Simulation summary

| crystal | symmetry | functional | result |
|---|---|---|---|
| In4Al3N2Sb5 | R3m | LDA | computed band gap 0.00 eV |
| NaGaGeSe4 | #82 | r2SCAN | density 4.082 g/cm³; mean distance to the nearest neighbour 2.450 Å; lattice constant a 6.502 Å; lattice constant c 9.262 Å; mean distance from Se to its 2 nearest neighbours 2.391 Å |